r2SCAN run on orthorhombic Ge3Si7 (space group Imm2, orthorhombic) finished: calculated bandgap = 0.69 eV [experiment: Si0.7Ge0.3 (alloy, amorphous): optical gap 1.55 eV (film, hydrogenated (a-Si1-xGex:H), glow discharge)]